Q: What does MACE-MPA-0 (machine-learned potential) give for Mg<sub>7</sub>Zr (Fm-3m)?
A: The Hill-averaged shear modulus G<sub>H</sub> is 20.22 GPa, the Hill-averaged Young's modulus is 52.29 GPa, the single-crystal elastic constant C11 is 52.32 GPa, the single-crystal elastic constant C12 is 36.99 GPa, the single-crystal elastic constant C44 is 37.80 GPa and the Poisson's ratio (Hill) is 0.293.